Calculated properties

cubic PtZnGe (F-43m)
functional: r2SCAN
lowest mode Grüneisen parameter among Γ-point phonons above 50 cm⁻¹: 2.18
Gruneisen parameter of the highest-frequency Gamma-point phonon: 2.55
pressure derivative of the highest zone-centre vibrational frequency: 3.25 cm⁻¹ per GPa
frequency of the highest optical mode at q = 0 neglecting LO–TO splitting: 170 cm⁻¹
pressure derivative of the highest Raman-active phonon frequency: 3.25 cm⁻¹ per GPa
bulk modulus under hydrostatic pressure: 133 GPa

Ti2Si (I4/mcm)
functional: r2SCAN
lowest mode Grüneisen parameter among Γ-point phonons above 50 cm⁻¹: 1.22
Gruneisen parameter of the highest-frequency Gamma-point phonon: 1.80
pressure derivative of the highest zone-centre vibrational frequency: 5.60 cm⁻¹ per GPa
frequency of the highest optical mode at q = 0 neglecting LO–TO splitting: 454 cm⁻¹
pressure derivative of the highest Raman-active phonon frequency: 3.61 cm⁻¹ per GPa
bulk modulus under hydrostatic pressure: 146 GPa